[HSE12s] Ti2Mo2Ru (110) (space group I4/mmm, tetragonal), slab thickness = 8.7 Å (remark: doubtful: it includes the strain energy of another functional's geometry): specific surface energy = 2.89 J/m2
[EAM (force field)] Pd3Au4Cu (010) (space group C2/m, monoclinic), slab thickness = 6.0 Å: specific surface energy = 1.31 J/m2
[SCAN+rVV10] Pb3Sn2Se2Te3 (space group C2/m), (100) surface, 12.7 Å film (remark: doubtful: it includes the strain energy of another functional's geometry): specific surface energy = 0.45 J/m2
[r²SCAN+D4] CaMgCu2P2 (11-20) (space group P-3m1, trigonal), slab thickness = 3.9 Å: specific surface energy = 1.13 J/m2
[DFT-LDA] Sc2In2S (11-20) (space group R-3m, rhombohedral), slab thickness = 8.7 Å (remark: doubtful: it includes the strain energy of another functional's geometry): specific surface energy = 1.03 J/m2
[BLYP] CaZnPH (11-20) (space group P63mc, hexagonal), slab thickness = 6.0 Å (remark: doubtful: it includes the strain energy of another functional's geometry): specific surface energy = 0.64 J/m2
[SCAN+rVV10] NbMoSi (space group Pnma), (001) surface, 4.0 Å film (remark: doubtful: it includes the strain energy of another functional's geometry): specific surface energy = 2.81 J/m2
[PET-OMat-S (machine-learned potential)] NbV4Mn5 (101) (space group P4/mmm, tetragonal), slab thickness = 11.3 Å: specific surface energy = 2.97 J/m2